Calculated properties

Calculations on WYN2 (Pnma) with DFT (r2SCAN) yield an absorption of a small sphere in water (400 to 700 nm) of 8.0 μm²/μm³ and an absorption of a small sphere in water (700 to 1350 nm) of 4.6 μm²/μm³. Calculations on Sn2Ag4MgSr (R-3m) with DFT (r2SCAN) yield an absorption of a small sphere in water (400 to 700 nm) of 14 μm²/μm³ and an absorption of a small sphere in water (700 to 1350 nm) of 5.2 μm²/μm³. Calculations on AgCaO2 (Pmma) with DFT (r2SCAN) yield an absorption of a small sphere in water (400 to 700 nm) of 41 μm²/μm³ and an absorption of a small sphere in water (700 to 1350 nm) of 3.6 μm²/μm³. With DFT (r2SCAN), we obtain for Pd7AgAs2 (I4/mmm) an absorption of a small sphere in water (400 to 700 nm) of 19 μm²/μm³ and an absorption of a small sphere in water (700 to 1350 nm) of 5.8 μm²/μm³. Calculations on La2Pt4InAl3 (P-4m2) with DFT (r2SCAN) yield an absorption of a small sphere in water (400 to 700 nm) of 26 μm²/μm³ and an absorption of a small sphere in water (700 to 1350 nm) of 5.7 μm²/μm³. With DFT (r2SCAN), we obtain for Sc3Ru3GeSi2 (P-62m) an absorption of a small sphere in water (400 to 700 nm) of 11 μm²/μm³ and an absorption of a small sphere in water (700 to 1350 nm) of 3.2 μm²/μm³. With r2SCAN+rVV10, we obtain for AlY4Se3 (Cmmm) an absorption of a small sphere in water (400 to 700 nm) of 26 μm²/μm³ and an absorption of a small sphere in water (700 to 1350 nm) of 10 μm²/μm³. With DFT (r2SCAN), we obtain for Ag3Pd2La3 (Cmcm) an absorption of a small sphere in water (400 to 700 nm) of 22 μm²/μm³ and an absorption of a small sphere in water (700 to 1350 nm) of 7.0 μm²/μm³. Calculations on BiIn2Mg3 (P4/mmm) with DFT (r2SCAN) yield an absorption of a small sphere in water (400 to 700 nm) of 7.6 μm²/μm³ and an absorption of a small sphere in water (700 to 1350 nm) of 2.1 μm²/μm³. With DFT (r2SCAN), we obtain for Sc2YS2 (R-3m) an absorption of a small sphere in water (400 to 700 nm) of 33 μm²/μm³ and an absorption of a small sphere in water (700 to 1350 nm) of 6.8 μm²/μm³. With DFT (r2SCAN), we obtain for Hf10Ge7 (P-31m) an absorption of a small sphere in water (400 to 700 nm) of 13 μm²/μm³ and an absorption of a small sphere in water (700 to 1350 nm) of 6.1 μm²/μm³. With DFT (r2SCAN), we obtain for RhLa2Ge3 (Pmm2) an absorption of a small sphere in water (400 to 700 nm) of 16 μm²/μm³ and an absorption of a small sphere in water (700 to 1350 nm) of 5.0 μm²/μm³. Calculations on InAu4Y (P4/mmm) with DFT (r2SCAN) yield an absorption of a small sphere in water (400 to 700 nm) of 24 μm²/μm³ and an absorption of a small sphere in water (700 to 1350 nm) of 2.5 μm²/μm³. With DFT (r2SCAN), we obtain for AlZn2Pt2PdZr3 (Amm2) an absorption of a small sphere in water (400 to 700 nm) of 14 μm²/μm³ and an absorption of a small sphere in water (700 to 1350 nm) of 4.9 μm²/μm³. Calculations on AcNiZn (P-6m2) with DFT (r2SCAN) yield an absorption of a small sphere in water (400 to 700 nm) of 15 μm²/μm³ and an absorption of a small sphere in water (700 to 1350 nm) of 4.2 μm²/μm³. Calculations on CaY3 (P-6m2) with DFT (r2SCAN) yield an absorption of a small sphere in water (400 to 700 nm) of 22 μm²/μm³ and an absorption of a small sphere in water (700 to 1350 nm) of 5.9 μm²/μm³. With DFT (r2SCAN), we obtain for IrRh3La2 (R-3m) an absorption of a small sphere in water (400 to 700 nm) of 13 μm²/μm³ and an absorption of a small sphere in water (700 to 1350 nm) of 2.9 μm²/μm³. Calculations on NbRhIn (Immm) with DFT (r2SCAN) yield an absorption of a small sphere in water (400 to 700 nm) of 12 μm²/μm³ and an absorption of a small sphere in water (700 to 1350 nm) of 3.4 μm²/μm³. Calculations on ZnNiMg (Imma) with DFT (r2SCAN) yield an absorption of a small sphere in water (400 to 700 nm) of 15 μm²/μm³ and an absorption of a small sphere in water (700 to 1350 nm) of 5.7 μm²/μm³. With DFT (r2SCAN), we obtain for Ru2Zn6Ge (C2/m) an absorption of a small sphere in water (400 to 700 nm) of 13 μm²/μm³ and an absorption of a small sphere in water (700 to 1350 nm) of 5.6 μm²/μm³. Calculations on Au6MgBa2Si (R-3m) with DFT (r2SCAN) yield an absorption of a small sphere in water (400 to 700 nm) of 25 μm²/μm³ and an absorption of a small sphere in water (700 to 1350 nm) of 5.3 μm²/μm³. With DFT (r2SCAN), we obtain for ZnPtTi (Cmcm) an absorption of a small sphere in water (400 to 700 nm) of 15 μm²/μm³ and an absorption of a small sphere in water (700 to 1350 nm) of 4.5 μm²/μm³. With DFT (r2SCAN), we obtain for Rh4Ir3Zn (C2/m) an absorption of a small sphere in water (400 to 700 nm) of 7.1 μm²/μm³ and an absorption of a small sphere in water (700 to 1350 nm) of 1.6 μm²/μm³. Calculations on In6CuLa (P4/mmm) with DFT (r2SCAN) yield an absorption of a small sphere in water (400 to 700 nm) of 10 μm²/μm³ and an absorption of a small sphere in water (700 to 1350 nm) of 4.0 μm²/μm³.